Simulation summary

When a cadmium-on-indium substitution in YSc2InN4 (space group Cmmm, no. 65) (sublattice concentration 1/6) is calculated with r2SCAN, the net spin magnetic moment per cell is 1 Bohr magnetons and the largest local magnetic moment (spin contribution) is 0.155 Bohr magnetons.
When a bismuth-on-zinc substitution (site 1 of 2) in MgCdZn2Se4 (space group P3m1, no. 156) (sublattice concentration 1/8) is calculated with PBEsol (remark: doubtful: the moment doesn't fit the electron count, so bands are partly filled on this k-mesh), the net spin magnetic moment per cell is 0.667 Bohr magnetons and the largest local magnetic moment (spin contribution) is 0.183 Bohr magnetons.
We ran r2SCAN on a neutral calcium vacancy in double perovskite Ca2OsInO6 (40-site supercell) (remark: not the ground state) and found that its net spin magnetic moment per cell is 10 Bohr magnetons and its largest local magnetic moment (spin contribution) is 1.386 Bohr magnetons.
When a hafnium-on-indium substitution (site 1 of 3) in In3GaAl3P7 (space group Imm2, no. 44) (sublattice concentration 1/6) is calculated with r2SCAN (remark: doubtful), the net spin magnetic moment per cell is 0.167 Bohr magnetons and the largest local magnetic moment (spin contribution) is 0.063 Bohr magnetons.
We ran PBEsol on a hafnium-on-scandium substitution in ScCrS3 (space group R-3, no. 148) (sublattice concentration 1/6) (remark: doubtful: the moment doesn't fit the electron count, so bands are partly filled on this k-mesh) and found that its net spin magnetic moment per cell is 17.91 Bohr magnetons and its largest local magnetic moment (spin contribution) is 2.688 Bohr magnetons.
We ran PBEsol on P substituting for Ru in Ba2LaRuO6 (space group P-1) (1 in 4) (remark: not the ground state) and found that its net spin magnetic moment per cell is 9 Bohr magnetons and its largest local magnetic moment (spin contribution) is 1.651 Bohr magnetons.
We ran r2SCAN on a neutral antimony vacancy (8-fold site) in Rb6AlSb3 (space group P21/m, no. 11) (40-site supercell) and found that its net spin magnetic moment per cell is 1 Bohr magnetons and its largest local magnetic moment (spin contribution) is 0.182 Bohr magnetons.
We ran r2SCAN on a neutral lanthanum interstitial in La2MoO6 (space group P21/c, no. 14) (36-site supercell) and found that its net spin magnetic moment per cell is 1 Bohr magnetons and its largest local magnetic moment (spin contribution) is 0.526 Bohr magnetons.
We ran PBEsol on a copper-on-nickel substitution in LiNbO3-type nickel titanium oxide (sublattice concentration 1/8) (remark: not the ground state) and found that its net spin magnetic moment per cell is 13 Bohr magnetons and its largest local magnetic moment (spin contribution) is 1.483 Bohr magnetons.
We ran PBEsol on Au substituting for P in Mg2PN3 (space group Cmc21) (1 in 6) and found that its net spin magnetic moment per cell is 1.986 Bohr magnetons and its largest local magnetic moment (spin contribution) is 0.449 Bohr magnetons.
When a nickel-on-bismuth substitution in rhombohedral double perovskite Ba2BiTaO6 (sublattice concentration 1/4) is calculated with r2SCAN (remark: doubtful: the moment doesn't fit the electron count, so bands are partly filled on this k-mesh), the net spin magnetic moment per cell is 2.25 Bohr magnetons and the largest local magnetic moment (spin contribution) is 1.725 Bohr magnetons.
When an indium-on-tin substitution in SrSnTeO6 (space group P312, no. 149) (sublattice concentration 1/6) is calculated with r2SCAN+rVV10, the net spin magnetic moment per cell is 1 Bohr magnetons and the largest local magnetic moment (spin contribution) is 0.110 Bohr magnetons.
When an indium-on-lead substitution in CsKCdPb (space group Ama2, no. 40) (sublattice concentration 1/8) is calculated with r2SCAN+rVV10, the net spin magnetic moment per cell is 1 Bohr magnetons and the largest local magnetic moment (spin contribution) is 0.138 Bohr magnetons.
When a neutral aluminum vacancy (site 1 of 8) in Al8PAs5Sb2 (space group Cm, no. 8) (32-site supercell) is calculated with LDA (remark: doubtful), the net spin magnetic moment per cell is 0.235 Bohr magnetons and the largest local magnetic moment (spin contribution) is 0.023 Bohr magnetons.
We ran PBEsol on an aluminum-on-iron substitution in GdFe2 (space group Fd-3m, no. 227) (sublattice concentration 1/16) (remark: doubtful) and found that its net spin magnetic moment per cell is 79.14 Bohr magnetons.
When a neutral Sb vacancy (site 4 of 5) in Al7As2Sb5 (space group P1) (42-atom cell) is calculated with BLYP (remark: doubtful), the net spin magnetic moment per cell is 0.044 Bohr magnetons and the largest local magnetic moment (spin contribution) is 0.002 Bohr magnetons.
When Ru substituting for Nb in fergusonite LuNbO4 (space group C2/c) (25% Ru) is calculated with r2SCAN+rVV10, the net spin magnetic moment per cell is 1 Bohr magnetons and the largest local magnetic moment (spin contribution) is 0.535 Bohr magnetons.
When Sc substituting for Ca in Li2CaMgCl6 (space group R3) (1 in 4) is calculated with r2SCAN+rVV10, the net spin magnetic moment per cell is 1 Bohr magnetons and the largest local magnetic moment (spin contribution) is 0.724 Bohr magnetons.
We ran HSE06 on a neutral antimony vacancy (site 1 of 3) in In6Ga2As5Sb3 (space group Cm, no. 8) (32-site supercell) (remark: doubtful: a missing or small moment may come from starting with too little spin, or none) and found that its net spin magnetic moment per cell is 0.000 Bohr magnetons and its largest local magnetic moment (spin contribution) is 0.000 Bohr magnetons.
We ran HSE06 on an indium-on-zinc substitution in Sr3CoZnO6 (space group R-3c, no. 167) (sublattice concentration 1/4) and found that its net spin magnetic moment per cell is 3 Bohr magnetons and its largest local magnetic moment (spin contribution) is 1.063 Bohr magnetons.
When a tantalum-on-copper substitution in Cu2CdSiS4 (space group Pmn21, no. 31) (sublattice concentration 1/8) is calculated with SOGGA11 (remark: doubtful: the moment doesn't fit the electron count, so bands are partly filled on this k-mesh), the net spin magnetic moment per cell is 1.447 Bohr magnetons and the largest local magnetic moment (spin contribution) is 0.560 Bohr magnetons.
We ran r2SCAN+rVV10 on a chlorine-on-oxygen substitution (site 4 of 4) in lithium indium tungstate (space group C2/c, no. 15) (sublattice concentration 1/32) and found that its net spin magnetic moment per cell is 1 Bohr magnetons and its largest local magnetic moment (spin contribution) is 0.355 Bohr magnetons.
When a rhenium-on-tungsten substitution in ReO3-type tungstic oxide (x_Re = 11.1%) is calculated with HSE06 (remark: doubtful), the net spin magnetic moment per cell is 0.500 Bohr magnetons and the largest local magnetic moment (spin contribution) is 0.140 Bohr magnetons.
When a molybdenum-on-magnesium substitution in wurtzite magnesium telluride (sublattice concentration 1/24) is calculated with r2SCAN+rVV10, the net spin magnetic moment per cell is 4 Bohr magnetons and the largest local magnetic moment (spin contribution) is 3.029 Bohr magnetons.
When a bromine-on-selenium substitution (next to 4 Hg) in Hg3Zn5S5Se3 (space group P3m1, no. 156) (sublattice concentration 1/9) is calculated with r2SCAN (remark: doubtful: the moment doesn't fit the electron count, so bands are partly filled on this k-mesh), the net spin magnetic moment per cell is 0.556 Bohr magnetons and the largest local magnetic moment (spin contribution) is 0.027 Bohr magnetons.
We ran r2SCAN on an yttrium-on-barium substitution (9-fold site) in Ba3Hf2O7 (space group I4/mmm, no. 139) (sublattice concentration 1/6) and found that its net spin magnetic moment per cell is 0.997 Bohr magnetons and its largest local magnetic moment (spin contribution) is 0.234 Bohr magnetons.
We ran PBEsol+SOC on C substituting for N in RaHN (space group I4mm) (1 in 8) and found that its net spin magnetic moment per cell is 0.990 Bohr magnetons, its largest local magnetic moment (spin contribution) is 0.330 Bohr magnetons and its largest orbital moment magnitude on any atom is 0.065 Bohr magnetons.
We ran PBEsol on an antimony-on-magnesium substitution in RbKMgCl4 (space group I4mm, no. 107) (sublattice concentration 1/5) and found that its net spin magnetic moment per cell is 1 Bohr magnetons and its largest local magnetic moment (spin contribution) is 0.369 Bohr magnetons.
We ran PBEsol on a tellurium-on-bromine substitution in CsGeBiBr6 (space group P312, no. 149) (sublattice concentration 1/18) and found that its net spin magnetic moment per cell is 1 Bohr magnetons and its largest local magnetic moment (spin contribution) is 0.403 Bohr magnetons.
We ran r2SCAN+rVV10 on an iron-on-titanium substitution in 1T-titanium(IV) sulfide (x_Fe = 11.1%) (remark: doubtful: the moment doesn't fit the electron count, so bands are partly filled on this k-mesh) and found that its net spin magnetic moment per cell is 4.249 Bohr magnetons and its largest local magnetic moment (spin contribution) is 3.457 Bohr magnetons.
When a neutral gallium vacancy (site 4 of 4) in Ga4Se3S (space group Pmn21, no. 31) (32-site supercell) is calculated with r2SCAN+D3(BJ) (remark: doubtful), the net spin magnetic moment per cell is 0.446 Bohr magnetons and the largest local magnetic moment (spin contribution) is 0.051 Bohr magnetons.
When Mg8O2AsS5 (space group Cm, no. 8) (dopants on mutually distant sites) is calculated with HLE17, the net spin magnetic moment per cell is 1.995 Bohr magnetons and the largest local magnetic moment (spin contribution) is 0.400 Bohr magnetons.